According to PBEsol, Zn_Cu (site 2 of 4) in Cu3Pt (space group R-3m) (4.17% Zn doping) has an electronic density of states near the Fermi level (within about 0.4 eV) of 0.366 states/eV per atom. According to LDA, a substitutional vanadium impurity at the cobalt site in Heusler SnCo2Mn (on 1 of 16 sublattice sites) (remark: doubtful) has an electronic density of states near the Fermi level (within about 0.4 eV) of 0.607 states/eV per atom, a spin polarization near the Fermi level of 19.29 %, a total spin magnetic moment of the cell of 36.16 μB and a largest local magnetic moment (spin contribution) of 3.073 μB. At the HSE06 level, AlRuTi4N2 (space group P-6m2) shows an electronic density of states near the Fermi level (within about 0.4 eV) of 0.413 states/eV per atom. According to r2SCAN, a neutral B interstitial in UFe2B6 (space group Immm) (27-atom cell) has an electronic density of states near the Fermi level (within about 0.4 eV) of 0.505 states/eV per atom, a spin polarization near the Fermi level of 26.29 %, a total spin magnetic moment of the cell of 8.523 μB and a largest local magnetic moment (spin contribution) of 1.775 μB. At the HISS level, MoNbSSe3 (space group Pmm2) shows an electronic density of states near the Fermi level (within about 0.4 eV) of 0.292 states/eV per atom. At the HSE06 level, Zr2Hf2SiC2 (space group Cmcm) shows an electronic density of states near the Fermi level (within about 0.4 eV) of 0.331 states/eV per atom and an energy relative to the composition-weighted average of Zr4SiC2 and Hf4SiC2 in their Cmcm forms of 15.83 meV per atom. According to r2SCAN, Ga4ZnSr2Ge3 (space group P-4m2) has an electronic density of states near the Fermi level (within about 0.4 eV) of 0.251 states/eV per atom. At the PBEsol level, Al3Co8B (space group P422) shows an electronic density of states near the Fermi level (within about 0.4 eV) of 1.142 states/eV per atom, a spin polarization near the Fermi level of -56.70 %, a largest local magnetic moment (spin contribution) of 1.082 μB and an energy relative to the composition-weighted average of Co2B and Co2Al in their I4/mcm forms of 40.45 meV per atom. According to PBEsol, Co_Ir in iridium dioxide (space group P4_2/mnm) (6.25% Co doping) has an electronic density of states near the Fermi level (within about 0.4 eV) of 0.481 states/eV per atom. According to PBEsol, AuCo4Sc (space group F-43m) has an electronic density of states near the Fermi level (within about 0.4 eV) of 1.221 states/eV per atom, a spin polarization near the Fermi level of -71.05 % and a largest local magnetic moment (spin contribution) of 1.506 μB. According to HSE12s, neutral Cu_Al in AlCuIrTi (space group F-43m) (32-site supercell) has an electronic density of states near the Fermi level (within about 0.4 eV) of 0.544 states/eV per atom. According to LDA, Y2PTe (space group R3m) has an electronic density of states near the Fermi level (within about 0.4 eV) of 0.436 states/eV per atom. At the PBEsol level, Be_Pt in Pt2W (space group Immm) (on 1 of 18 sublattice sites) shows an electronic density of states near the Fermi level (within about 0.4 eV) of 0.515 states/eV per atom. At the HSE06 level, SnIr (space group P-3m1) shows an electronic density of states near the Fermi level (within about 0.4 eV) of 0.312 states/eV per atom. At the PBEsol level, As_Al in nickel aluminum oxide spinel (25% As doping) shows an electronic density of states near the Fermi level (within about 0.4 eV) of 0.467 states/eV per atom, a spin polarization near the Fermi level of -76.32 %, a total spin magnetic moment of the cell of 3.755 μB and a largest local magnetic moment (spin contribution) of 1.391 μB. According to r2SCAN, Al4Ag2Ni (space group I4mm) has an electronic density of states near the Fermi level (within about 0.4 eV) of 0.367 states/eV per atom. According to PBEsol, neutral V_Ge (site 1 of 2) in Pt2GeSi (space group Pmc2_1) (32-site supercell) has an electronic density of states near the Fermi level (within about 0.4 eV) of 0.263 states/eV per atom. At the r2SCAN level, neutral v_Hf in V3Nb2HfN6 (space group P3m1) (48-site supercell) shows an electronic density of states near the Fermi level (within about 0.4 eV) of 0.356 states/eV per atom. At the SCAN level, neutral Ga_Ba in GaBa (space group P6_3/mmc) (24-site supercell) (remark: doubtful) shows an electronic density of states near the Fermi level (within about 0.4 eV) of 0.733 states/eV per atom. At the PBEsol level, Bi_Hf in HfScN2 (space group P4/mmm) (on 1 of 8 sublattice sites) shows an electronic density of states near the Fermi level (within about 0.4 eV) of 0.208 states/eV per atom. According to TM, neutral P_S (site 3 of 3) in a sheet of AgP2VS6 (20-site supercell) (remark: not the ground state) has an electronic density of states near the Fermi level (within about 0.4 eV) of 0.307 states/eV per atom, a spin polarization near the Fermi level of 34.78 %, a total spin magnetic moment of the cell of 3 μB and a largest local magnetic moment (spin contribution) of 1.432 μB. According to r2SCAN, neutral Pd_Ti (6-fold site) in PdTi10Sb5 (space group C2) (32-site supercell) has an electronic density of states near the Fermi level (within about 0.4 eV) of 0.908 states/eV per atom. According to PBEsol, cubic Laves phase Co2Ta has an electronic density of states near the Fermi level (within about 0.4 eV) of 1.406 states/eV per atom, a spin polarization near the Fermi level of -11.35 % and a largest local magnetic moment (spin contribution) of 0.324 μB. According to r2SCAN-L, NiCoRu2Sr4Si4 (space group I-42m) has an electronic density of states near the Fermi level (within about 0.4 eV) of 0.577 states/eV per atom.